First-principles data

pristine ruthenium (0001) substrate, Ru atom (in C14H16Ru; bonded to 10 C, and to Ru of the surface) of reacted Ru(EtCp)2 (split into C14H16Ru (on Ru) and 2 × H (on Ru)), adsorbate coverage of 0.99 per nm² by PBEsol ΔSCF on r2SCAN+rVV10 geometries (remark: its lab check passed, but had no case like this; other products may be lower; less sure for a transition metal in a compound) => ruthenium 3d5/2 electron binding energy below the Fermi level after calibration against a single experimental peak 280.31 eV, binding energy offset of the ruthenium 3d5/2 photoemission peak from the substrate's own peak 0.32 eV